DFT results

an isolated pair of neutral Cs and Hg atoms, lowest electronic state found, relative to the separate atoms by scalar-relativistic ωB97M-V (remark: not checked against measurements) => E_int at R = 0.9 Å 588.1 eV, E_int at R = 1 Å 373.3 eV, E_int at R = 1.1 Å 239.9 eV, E_int at R = 1.2 Å 156.9 eV, E_int at R = 1.3 Å 104.6 eV, E_int at R = 1.4 Å 70.98 eV
two-atom system of uncharged Mg and As in free space, lowest electronic state found, relative to the separate atoms by scalar-relativistic CCSD(T) (remark: not checked against measurements) => E_int at R = 0.6 Å 471.3 eV, E_int at R = 0.7 Å 276.9 eV, E_int at R = 0.8 Å 164.4 eV, E_int at R = 0.9 Å 101.6 eV, E_int at R = 1 Å 65.69 eV, E_int at R = 1.1 Å 44.26 eV
two-atom system of uncharged Be and Br in free space, lowest electronic state found, relative to the separate atoms by scalar-relativistic MP2 (remark: not checked against measurements) => E_int at R = 0.8 Å 76.87 eV, E_int at R = 0.9 Å 50.68 eV, E_int at R = 1 Å 32.81 eV, E_int at R = 1.1 Å 20.30 eV, E_int at R = 1.2 Å 11.65 eV, E_int at R = 1.3 Å 5.801 eV
two-atom system of uncharged Br and Nb in free space, lowest electronic state found, relative to the separate atoms by scalar-relativistic CCSD(T) (remark: not checked against measurements) => E_int at R = 1.5 Å 20.15 eV, E_int at R = 1.6 Å 11.76 eV, E_int at R = 2 Å -1.744 eV, E_int at R = 2.2 Å -3.513 eV
an isolated pair of neutral He and Ge atoms, lowest electronic state found, relative to the separate atoms by scalar-relativistic CCSD(T) (remark: not checked against measurements) => E_int at R = 0.3 Å 537.0 eV, E_int at R = 0.35 Å 369.3 eV, E_int at R = 0.4 Å 265.7 eV, E_int at R = 0.45 Å 198.0 eV, E_int at R = 0.5 Å 150.9 eV, E_int at R = 0.6 Å 90.34 eV
two-atom system of uncharged Zn and Ta in free space, lowest electronic state found, relative to the separate atoms by scalar-relativistic CCSD(T) (remark: not checked against measurements; lacks spin-orbit coupling, which matters here) => E_int at R = 1.6 Å 12.50 eV, E_int at R = 1.8 Å 5.843 eV, E_int at R = 2 Å 2.540 eV, E_int at R = 2.2 Å 0.913 eV, E_int at R = 2.4 Å 0.194 eV, E_int at R = 2.6 Å -0.113 eV
an isolated pair of neutral Ar and Ta atoms, lowest electronic state found, relative to the separate atoms by scalar-relativistic LDA (remark: not checked against measurements) => E_int at R = 0.7 Å 569.6 eV, E_int at R = 0.8 Å 347.3 eV, E_int at R = 0.9 Å 215.4 eV
an isolated pair of neutral F and Y atoms, lowest electronic state found, relative to the separate atoms by scalar-relativistic PBE0 (remark: not checked against measurements) => E_int at R = 1 Å 47.33 eV, E_int at R = 1.1 Å 27.33 eV, E_int at R = 1.2 Å 14.65 eV, E_int at R = 1.3 Å 6.355 eV, E_int at R = 1.4 Å 0.895 eV, E_int at R = 1.5 Å -2.620 eV
two-atom system of uncharged Ar and Mn in free space, lowest electronic state found, relative to the separate atoms by scalar-relativistic Hartree-Fock (remark: not checked against measurements) => E_int at R = 1.8 Å 5.596 eV, E_int at R = 2 Å 3.139 eV, E_int at R = 2.2 Å 1.906 eV, E_int at R = 2.4 Å 1.236 eV, E_int at R = 2.6 Å 0.832 eV, E_int at R = 2.8 Å 0.567 eV
two-atom system of uncharged Ne and Au in free space, lowest electronic state found, relative to the separate atoms by scalar-relativistic MP2 (remark: not checked against measurements) => E_int at R = 2.2 Å 0.691 eV, E_int at R = 2.4 Å 0.342 eV, E_int at R = 2.6 Å 0.162 eV, E_int at R = 2.8 Å 0.071 eV
an isolated pair of neutral Ni and Cu atoms, lowest electronic state found, relative to the separate atoms by scalar-relativistic PBE0 (remark: not checked against measurements) => E_int at R = 1.2 Å 30.39 eV, E_int at R = 1.3 Å 18.12 eV, E_int at R = 1.4 Å 10.52 eV, E_int at R = 1.5 Å 5.789 eV, E_int at R = 1.6 Å 2.811 eV, E_int at R = 1.8 Å -0.265 eV
two-atom system of uncharged As and Xe in free space, lowest electronic state found, relative to the separate atoms by scalar-relativistic r2SCAN (remark: not checked against measurements) => E_int at R = 0.3 Å 10473.1 eV, E_int at R = 0.35 Å 7115.7 eV, E_int at R = 0.4 Å 4973.8 eV, E_int at R = 0.45 Å 3502.1 eV, E_int at R = 0.5 Å 2545.3 eV, E_int at R = 0.6 Å 1449.5 eV
two-atom system of uncharged Tc and Ta in free space, lowest electronic state found, relative to the separate atoms by scalar-relativistic PBE0 (remark: not checked against measurements) => E_int at R = 0.8 Å 610.7 eV, E_int at R = 0.9 Å 357.0 eV, E_int at R = 1 Å 209.7 eV
an isolated pair of neutral F and Ca atoms, lowest electronic state found, relative to the separate atoms by scalar-relativistic LDA (remark: not checked against measurements) => E_int at R = 0.4 Å 835.9 eV, E_int at R = 0.45 Å 626.3 eV, E_int at R = 0.5 Å 466.6 eV, E_int at R = 0.6 Å 254.4 eV, E_int at R = 0.7 Å 140.5 eV, E_int at R = 0.8 Å 80.11 eV
two-atom system of uncharged Cu and Sb in free space, lowest electronic state found, relative to the separate atoms by scalar-relativistic CCSD(T) (remark: not checked against measurements) => E_int at R = 2.2 Å -1.599 eV
an isolated pair of neutral H and Rb atoms, lowest electronic state found, relative to the separate atoms by scalar-relativistic Hartree-Fock (remark: not checked against measurements) => E_int at R = 0.6 Å 64.41 eV, E_int at R = 0.7 Å 40.78 eV, E_int at R = 0.8 Å 26.73 eV, E_int at R = 0.9 Å 18.32 eV, E_int at R = 1 Å 13.13 eV, E_int at R = 1.1 Å 9.694 eV
two-atom system of uncharged Pd and Te in free space, lowest electronic state found, relative to the separate atoms by scalar-relativistic CCSD(T) (remark: not checked against measurements) => E_int at R = 1 Å 270.1 eV, E_int at R = 1.1 Å 174.2 eV, E_int at R = 1.2 Å 110.9 eV, E_int at R = 1.3 Å 70.36 eV, E_int at R = 1.4 Å 43.96 eV, E_int at R = 1.5 Å 26.90 eV
two-atom system of uncharged Tl and Bi in free space, lowest electronic state found, relative to the separate atoms by scalar-relativistic PBE0 (remark: not checked against measurements) => E_int at R = 1 Å 441.9 eV, E_int at R = 1.1 Å 282.3 eV
an isolated pair of neutral Ge and Pb atoms, lowest electronic state found, relative to the separate atoms by scalar-relativistic Hartree-Fock (remark: not checked against measurements) => E_int at R = 0.8 Å 584.8 eV, E_int at R = 0.9 Å 360.1 eV, E_int at R = 1 Å 223.0 eV
two-atom system of uncharged F and Ti in free space, lowest electronic state found, relative to the separate atoms by scalar-relativistic MP2 (remark: not checked against measurements) => E_int at R = 0.9 Å 46.23 eV, E_int at R = 1 Å 27.20 eV, E_int at R = 1.1 Å 14.50 eV, E_int at R = 1.2 Å 6.046 eV, E_int at R = 1.3 Å 0.650 eV, E_int at R = 1.4 Å -2.560 eV
an isolated pair of neutral Sc and Pt atoms, lowest electronic state found, relative to the separate atoms by scalar-relativistic ωB97M-V (remark: not checked against measurements) => E_int at R = 0.7 Å 686.3 eV, E_int at R = 0.8 Å 396.8 eV, E_int at R = 0.9 Å 235.5 eV
two-atom system of uncharged Sr and Cs in free space, lowest electronic state found, relative to the separate atoms by scalar-relativistic CCSD(T) (remark: not checked against measurements) => E_int at R = 0.4 Å 5599.0 eV, E_int at R = 0.45 Å 4004.4 eV, E_int at R = 0.5 Å 2976.7 eV, E_int at R = 0.7 Å 1033.5 eV, E_int at R = 0.8 Å 632.6 eV, E_int at R = 0.9 Å 410.6 eV
two-atom system of uncharged Rb and Te in free space, lowest electronic state found, relative to the separate atoms by scalar-relativistic LDA (remark: not checked against measurements) => E_int at R = 0.7 Å 967.1 eV, E_int at R = 0.8 Å 586.4 eV, E_int at R = 0.9 Å 367.7 eV, E_int at R = 1 Å 240.7 eV, E_int at R = 1.1 Å 162.7 eV, E_int at R = 1.2 Å 112.0 eV
two-atom system of uncharged Kr and Tc in free space, lowest electronic state found, relative to the separate atoms by scalar-relativistic CCSD(T) (remark: not checked against measurements) => E_int at R = 1.6 Å 16.78 eV, E_int at R = 1.8 Å 7.952 eV, E_int at R = 2.2 Å 2.069 eV, E_int at R = 2.4 Å 1.128 eV, E_int at R = 2.6 Å 0.678 eV, E_int at R = 2.8 Å 0.436 eV
two-atom system of uncharged Sb and Pt in free space, lowest electronic state found, relative to the separate atoms by scalar-relativistic MP2 (remark: not checked against measurements; lacks spin-orbit coupling, which matters here) => E_int at R = 2 Å -1.664 eV, E_int at R = 2.2 Å -3.346 eV
two-atom system of uncharged Rh and Xe in free space, lowest electronic state found, relative to the separate atoms by scalar-relativistic LDA (remark: not checked against measurements) => E_int at R = 0.35 Å 9025.9 eV, E_int at R = 0.4 Å 6243.7 eV, E_int at R = 0.45 Å 4517.7 eV, E_int at R = 0.5 Å 3354.7 eV, E_int at R = 0.6 Å 1904.0 eV, E_int at R = 0.7 Å 1099.1 eV
two-atom system of uncharged Ni and Bi in free space, lowest electronic state found, relative to the separate atoms by scalar-relativistic ωB97M-V (remark: not checked against measurements) => E_int at R = 0.35 Å 8184.3 eV, E_int at R = 0.4 Å 5617.9 eV, E_int at R = 0.45 Å 3981.5 eV, E_int at R = 0.5 Å 2867.2 eV, E_int at R = 0.6 Å 1518.3 eV, E_int at R = 0.7 Å 849.8 eV
two-atom system of uncharged As and Sn in free space, lowest electronic state found, relative to the separate atoms by scalar-relativistic r2SCAN (remark: not checked against measurements) => E_int at R = 2.2 Å -2.328 eV
two-atom system of uncharged S and Lu in free space, lowest electronic state found, relative to the separate atoms by scalar-relativistic MP2 (remark: not checked against measurements) => E_int at R = 0.45 Å 2202.5 eV, E_int at R = 0.5 Å 1580.4 eV, E_int at R = 0.6 Å 856.4 eV, E_int at R = 0.7 Å 500.3 eV, E_int at R = 0.8 Å 308.3 eV, E_int at R = 0.9 Å 192.4 eV
two-atom system of uncharged Ag and Re in free space, lowest electronic state found, relative to the separate atoms by scalar-relativistic Hartree-Fock (remark: not checked against measurements; lacks spin-orbit coupling, which matters here) => E_int at R = 1.8 Å 10.29 eV, E_int at R = 2 Å 4.565 eV, E_int at R = 2.2 Å 1.848 eV, E_int at R = 2.4 Å 0.552 eV
two-atom system of uncharged Ge and Sb in free space, lowest electronic state found, relative to the separate atoms by scalar-relativistic ωB97M-V (remark: not checked against measurements) => E_int at R = 0.3 Å 9839.2 eV, E_int at R = 0.35 Å 6635.2 eV, E_int at R = 0.4 Å 4689.3 eV, E_int at R = 0.45 Å 3311.6 eV, E_int at R = 0.5 Å 2369.1 eV, E_int at R = 0.6 Å 1315.8 eV
two-atom system of uncharged Si and I in free space, lowest electronic state found, relative to the separate atoms by scalar-relativistic MP2 (remark: not checked against measurements) => E_int at R = 0.45 Å 1859.2 eV, E_int at R = 0.5 Å 1388.1 eV, E_int at R = 0.6 Å 830.1 eV, E_int at R = 0.7 Å 506.7 eV, E_int at R = 0.8 Å 312.8 eV, E_int at R = 0.9 Å 200.5 eV